First-principles data

As measured, Ta (Im-3m) has a band gap of 0 eV (a metal, no gap). vdW-DF-cx gives ω-Ta (P6/mmm) a calculated band gap of 0.00 eV.